Simulation summary

According to r²SCAN ΔSCF, a Zr atom (bonded to 4 O at 1.93 to 2.14 Å and 2 Pt at 2.78 to 2.93 Å; 2.3 Å into the amorphous ZrO2 from the electrode's outer plane) in a stack of a-ZrO2 with Pt(111) top and bottom electrodes (remark: atoms' shifts narrowly missed their lab check; one small model of the interface; the oxide's binding energies are probably too high) has a Zr 3d XPS binding energy difference (solid vs. Fermi level minus gas-phase ZrF4 vs. vacuum level) of -10.44 eV.
According to LAK ΔSCF on r²SCAN geometries, a Zr atom (bonded to 7 O at 2.04 to 2.33 Å; 3.1 Å into the orthorhombic Hf0.5Zr0.5O2 from the electrode's outer plane that the polarization points towards) in a stack of orthorhombic Hf0.5Zr0.5O2 between W(001) electrodes with 6.0 more O per nm² (remark: atoms' shifts narrowly missed their lab check; one small model of the interface; the stack has a lower, rebuilt form; a final state screened by an electron from the metal, up to 1 eV under the poorly screened one; the oxide's binding energies are probably too high) has a Zr 3d XPS binding energy difference (solid vs. Fermi level minus gas-phase ZrF4 vs. vacuum level) of -9.19 eV.
At the LAK ΔSCF on r²SCAN geometries level, a Zr atom (bonded to 6 O at 2.00 to 2.46 Å and 1 Cl at 2.47 Å; bonded to the added Cl; 3.4 Å into the monoclinic ZrO2(010) from the electrode's outer plane) at Cl on O's site (2.1 Å into the monoclinic ZrO2(010) from the electrode's outer plane) in a stack of monoclinic ZrO2(010) sandwiched between TiN(001) electrodes with an excess of 5.5 O atoms/nm² (remark: atoms' shifts narrowly missed their lab check; one small model of the interface; a final state screened by an electron from the metal, up to 1 eV under the poorly screened one; the oxide's binding energies are probably too high) shows a Zr 3d XPS binding energy difference (solid vs. Fermi level minus gas-phase ZrF4 vs. vacuum level) of -8.92 eV.
According to LAK ΔSCF on r²SCAN geometries, a Zr atom (bonded to 6 O at 1.99 to 2.35 Å; 2.9 Å into the orthorhombic Hf0.5Zr0.5O2 from the electrode's outer plane that the polarization points away from) in a stack of TiN(111)–orthorhombic Hf0.5Zr0.5O2–TiN(111) sandwich structure with its oxygen content raised by 5.6 atoms/nm² (remark: atoms' shifts narrowly missed their lab check; one small model of the interface; the oxide has a head-to-head domain wall; a final state screened by an electron from the metal, up to 1 eV under the poorly screened one; the oxide's binding energies are probably too high) has a Zr 3d XPS binding energy difference (solid vs. Fermi level minus gas-phase ZrF4 vs. vacuum level) of -8.88 eV.
At the HSE06 ΔSCF level, the mean line of the regular Zr atoms inside the amorphous Hf0.5Zr0.5O2 in a stack of amorphous Hf0.5Zr0.5O2 film on amorphous SiO2 (remark: one small model of the interface) shows a Zr 3d core-electron binding energy shift (ΔCEBE) from gas-phase ZrF4 (vacuum-level reference) to the solid (amorphous Hf0.5Zr0.5O2 VBM reference) of -11.94 eV.
At the r²SCAN ΔSCF on HSE06 geometries level, the mean line of the regular Zr atoms inside the amorphous ZrO2 in a stack of ZrO2/SiO2 bilayer on (001) silicon (remark: one small model of the interface) shows a difference of the Zr 3d binding energy from that of gaseous ZrF4 (the solid's counted from the valence band maximum of Si, and the gas's from the vacuum level) of -8.44 eV.